With PBEsol, we obtain for polar orthorhombic (Pca21) HfO2 with Al on 9.38% of the cation sites and V on 9.38% of the cation sites (stress-free, one quasi-random Hf26Al3V3O64 cell, single domain, axis 1 the long one and 3 along the polarization as counted from fluorite) (remark: not checked against measurements; functionals disagree widely) a piezoelectric tensor component e33 of -0.11 C/m2.

With LDA, we obtain for polar orthorhombic (Pca21) Hf₀.₅Zr₀.₅O₂ with Ga on 3.12% of the cation sites and P on 3.12% of the cation sites (mechanically free, single Hf₁₅Zr₁₅GaPO₆₄ SQS, monodomain, long axis as 1, polarization as 3, sign of P taken from the fluorite reference) (remark: not checked against measurements) a piezoelectric tensor component e33 of -1.56 C/m2, a piezoelectric tensor component e31 of -1.56 C/m2, a piezoelectric tensor component e32 of -1.68 C/m2, a piezoelectric tensor component e15 of -0.15 C/m2 and a piezoelectric tensor component e24 of 0.79 C/m2.

Calculations on polar orthorhombic (Pca21) ZrO₂ with Ca on 3.12% of the cation sites and W on 3.12% of the cation sites (mechanically free, single Zr₃₀CaWO₆₄ SQS, monodomain, long axis as 1, polarization as 3, sign of P taken from the fluorite reference) with r2SCAN (remark: not checked against measurements) yield a piezoelectric tensor component e33 of -1.70 C/m2, a piezoelectric tensor component e31 of -2.58 C/m2, a piezoelectric tensor component e32 of -2.06 C/m2, a piezoelectric tensor component e15 of -0.38 C/m2 and a piezoelectric tensor component e24 of 0.72 C/m2.

Calculations on polar orthorhombic (Pca21) ZrO2 with C on 3.12% of the anion sites and compensating vacancies on 3.12% of the O sites (stress-free, Zr32C2O60 cell, single domain, axis 1 the long one and 3 along the polarization as counted from fluorite) with HSE06 (remark: not checked against measurements) yield a piezoelectric tensor component e33 of -0.64 C/m2, a piezoelectric tensor component e31 of -1.07 C/m2, a piezoelectric tensor component e32 of -1.19 C/m2, a piezoelectric tensor component e15 of -0.10 C/m2 and a piezoelectric tensor component e24 of 0.81 C/m2.

With HSE06, we obtain for layer-doped Pca21 HfO₂ (La cation fraction 6.25%, adjacent cation planes parallel to the ab plane filled in succession, charge compensated by vacancies on 1.56% of the O sublattice) (zero stress, Hf₃₀La₂O₆₃ supercell, single domain, axis 1 ∥ long axis, axis 3 ∥ P (fluorite reference)) (remark: not checked against measurements) a piezoelectric tensor component e33 of -1.44 C/m2, a piezoelectric tensor component e31 of -1.96 C/m2, a piezoelectric tensor component e32 of -1.51 C/m2, a piezoelectric tensor component e15 of -0.33 C/m2 and a piezoelectric tensor component e24 of 0.52 C/m2.

Calculations on wurtzite ZnO doped with 4.17% Co on the cation sites (unstressed single-domain crystal, disorder represented by a single Zn₄₆Co₂O₄₈ quasirandom cell) with HSE06 (remark: not checked against measurements) yield a piezoelectric tensor component e33 of 1.15 C/m2, a piezoelectric tensor component e31 of -0.56 C/m2, a piezoelectric tensor component e15 of -0.43 C/m2 and an e31,f of -1.11 C/m2.